When NbNiCo2 (P4/mmm, #123) is calculated with LDA (VWN), the electronic DOS in a window of about ±0.2 eV centered on the Fermi energy is 0.787 states/eV per atom, the average vF is 2.261 10⁵ m/s, the spin polarization P close to the Fermi level is -36.21 % and the maximum local spin moment is 0.326 μ_B.
When MoGa (P4/mmm, #123) (at 3 GPa) is calculated with PW91, the electronic DOS in a window of about ±0.2 eV centered on the Fermi energy is 0.903 states/eV per atom and the average vF is 5.588 10⁵ m/s.
We ran r2SCAN meta-GGA on MnCo6Pt (P4/mmm, #123) (+1.5% biaxial strain in the (100) plane) (remark: doubtful: the average over energy may be far from the value at the Fermi level itself, and can even change the other way) and found that its electronic DOS in a window of about ±0.2 eV centered on the Fermi energy is 0.823 states/eV per atom and its spin polarization P close to the Fermi level is -63.79 %.
We ran PW91 on TiVSiGe (Pm, #6) (+1.6% biaxial strain in the (010) plane) and found that its electronic DOS in a window of about ±0.2 eV centered on the Fermi energy is 0.631 states/eV per atom and its average vF is 3.400 10⁵ m/s.
We ran GGA-PBE on Ba2NaRuO6 (Fm-3m) and found that its electronic DOS in a window of about ±0.2 eV centered on the Fermi energy is 0.505 states/eV per atom, its spin polarization P close to the Fermi level is 49.57 %, its maximum local spin moment is 0.420 μ_B, its arithmetic mean of the Voigt and Reuss shear moduli is 41.13 GPa, its Hill-averaged Young's modulus is 105.6 GPa and its C11 is 146.6 GPa.
We ran GGA-PBEsol on Ni2Cu3Al3 (P4mm, #99) (at 5 GPa) and found that its electronic DOS in a window of about ±0.2 eV centered on the Fermi energy is 0.386 states/eV per atom.
We ran r2SCAN meta-GGA on Zr2NbWC4 (C2/m, #12) (-2.4% uniaxial strain along [100]) and found that its electronic DOS in a window of about ±0.2 eV centered on the Fermi energy is 0.341 states/eV per atom, its energy difference ΔE with respect to the unstrained lattice is 10.02 meV/atom and its tension-positive uniaxial stress is -11.00 GPa.
We ran GGA-PBEsol on VPb2 (P6222) and found that its electronic DOS in a window of about ±0.2 eV centered on the Fermi energy is 0.785 states/eV per atom, its spin polarization P close to the Fermi level is 16.19 % and its maximum local spin moment is 1.335 μ_B.